Calculated properties

LDA gives Al4Cu4NiCo in Cm, no. 8 (at 4.5 GPa) a theoretical band gap of 0.00 eV.
LDA gives SbS in F-43m, no. 216 a theoretical band gap of 0.00 eV.